Simulation summary

We ran PBEsol ΔSCF on r2SCAN+rVV10 geometries on a surface Cu atom (bonded to 9 Cu, and to N of the adsorbate; 0.2 Å above the adsorbate-free surface's top heavy atom; one of 2 alike) beside intact adsorbed Sb(NMe2)3 on bare Cu(111) (coverage 1.14 per nm²) (remark: its lab check passed, but had no case like this) and found that its Cu 2p3/2 BE (vs. E_F, one-point calibration to experiment) is 932.57 eV and its Cu 2p3/2 BE shift from the substrate signal is -0.24 eV.